Simulation summary

Crystal; Symmetry; System; Method; Remark; Result
wurtzite gallium nitride; P6_3mc; Mn incorporated on the Ga sublattice adjacent to Mg incorporated on the Ga sublattice (Mn_Ga–Mg_Ga), charge 0, spin 3/2, about Cs symmetry, nucleus: N with 1 Mn at 1.81 Å, 2 Ga at 1.97 to 1.98 Å and 1 Mg at 2.12 Å, 1.81 Å from the atom with the most spin; PBEsol on HSE06 geometries; -; "¹⁴N isotropic hyperfine coupling constant -2.18 MHz; dipolar hyperfine coupling T of ¹⁴N (A∥ = A_iso + 2T) -1.26 MHz; CQ(¹⁴N) 1.16 MHz; net spin within the atom's Voronoi cell 0.006 electrons"
w-aluminum nitride; -; Sc incorporated on the Al sublattice adjacent to Mg incorporated on the Al sublattice (Sc_Al–Mg_Al), charge 0, spin 1/2, about Cs symmetry, nucleus: N with 2 Al at 1.84 Å, 1 Mg at 1.99 Å and 1 Sc at 2.05 Å, 3.22 Å from the atom with the most spin; r2SCAN on HSE06 geometries; in a test radical the isotropic part was over 25% off the all-electron value; "¹⁴N isotropic hyperfine coupling constant 4.94 MHz; dipolar hyperfine coupling T of ¹⁴N (A∥ = A_iso + 2T) 4.71 MHz"
Si2N2O; Cmc21; N on O's site next to O on N's site, charge +1, spin 1/2, about C1 symmetry, nucleus: N with 3 Si at 1.70 to 1.74 Å, 2.68 Å from the atom with the most spin; PBEsol on HSE06 geometries; -; "¹⁴N isotropic hyperfine coupling constant 6.98 MHz; dipolar hyperfine coupling T of ¹⁴N (A∥ = A_iso + 2T) 4.10 MHz; CQ(¹⁴N) -1.71 MHz; net spin within the atom's Voronoi cell 0.077 electrons"
h-BN; P63/mmc; N on B's site next to a vacancy of B, at the measured lattice, charge 0, spin 1/2, about Cs symmetry, nucleus: N with 2 B at 1.38 to 1.40 Å, 2.47 Å from the atom with the most spin; r2SCAN on HSE06 geometries; in a test radical the isotropic part was over 25% off the all-electron value; "¹⁴N isotropic hyperfine coupling constant 106 MHz; dipolar hyperfine coupling T of ¹⁴N (A∥ = A_iso + 2T) 19.3 MHz"
monoclinic InGaZnO4 (IGZO); P2/m; N incorporated on the O sublattice adjacent to N incorporated on the O sublattice (N_O–N_O), Ga and Zn ordered in rows, charge +2, spin 1, on the O site with 2 Ga and 2 Zn at a mean 1.99 Å and the O site with 3 In and 1 Zn at a mean 2.12 Å, about C1 symmetry, nucleus: N with 1 N at 1.29 Å, 1 Ga at 2.00 Å and 2 Zn at 2.08 to 2.19 Å, part of the defect, 1.29 Å from the atom with the most spin; HSE06 hybrid DFT; the ground state is unsure; "¹⁴N isotropic hyperfine coupling constant 12.8 MHz; dipolar hyperfine coupling T of ¹⁴N (A∥ = A_iso + 2T) -9.28 MHz; CQ(¹⁴N) 1.29 MHz; nuclear quadrupole coupling asymmetry η 0.58; net spin within the atom's Voronoi cell 0.684 electrons; l = 0 projected spin population in the atom's PAW sphere 0.017 electrons"
beta-silicon nitride; -; B incorporated on the Si sublattice adjacent to Al incorporated on the Si sublattice (B_Si–Al_Si), charge -1, spin 1/2, about Cs symmetry, nucleus: N with 1 B at 1.59 Å and 2 Si at 1.73 Å, 2.58 Å from the atom with the most spin, mean of 2 alike; r2SCAN on HSE06 geometries; in a test radical the isotropic part was over 25% off the all-electron value; "¹⁴N isotropic hyperfine coupling constant 5.16 MHz; dipolar hyperfine coupling T of ¹⁴N (A∥ = A_iso + 2T) 1.97 MHz"